Calculated properties

## free-standing ZrO$_2$ slab (parent phase: polar orthorhombic Pca21, orientation: (001), cation layers: 6), polar c axis, 1×2 cell, 2 OH⁻ on the P+ face and 2 H⁺ on the P− face, 2 In_Zr + 1 V_O per 53 Å² cell, In in the outermost cation layer of the P− face
one-shot HSE06 on r2SCAN+rVV10 orbitals and geometries results
remark: not checked against measurements
incorporation energy per In dopant from C-type In$_2$O$_3$, with monoclinic ZrO$_2$ as by-product: -0.147 eV per In